Computed values

Compound, Space group, Case, Method, Result
Ag2AlBO4, "I-4, no. 82", -, DFT (PBEsol), E_form -1.70 eV per atom
Zr5NiZn4(101) slab, "P4/mmm, no. 123", 9.6 Å film, DFT (LDA), E_vac − E_F 4.11 eV
Mg5Ta3N8, R-3m, "neutral O interstitial, 32-atom cell, from the pure elements", MACE-MPA-0 (machine-learned potential), formation enthalpy 1.05 eV
Fe2PdNi(100) slab, "I4/mmm, no. 139", 9.0 Å film, hybrid DFT (HSE06), computed electronic band gap 0.00 eV